Calculated properties

BiSbSe₃ (P2₁/m) | r2SCAN+D3(BJ)-ATM | volume per atom 29.8 Å³/atom
ordered NiSn₁.₂₅Ge₀.₇₅ (P4̄3m), +0.8% uniaxial strain along [001] | HISS | computed bandgap 0.00 eV
CrMoPt₈ (P4/m) | r2SCAN+rVV10 | total magnetic moment per atom 0.20 μB/atom
NiCu₄Sn (F4̄3m) | MS1 | formation energy from the elements 0.08 eV/atom
LaNi5Al2 (I4/mmm) | PET-OMat-S (machine-learned potential) | volume per atom 13.8 Å³/atom
PbHgS₂ (P3̄m1) | PBEsol | softest optical mode frequency at q = 0 (negative if unstable) 35.74 cm-1
CClF3 (Cmc21) | rVV10 | volume per atom 15.5 Å³/atom
RhGaBr₆ (C2) | r2SCAN+D3(BJ) | computed bandgap 1.84 eV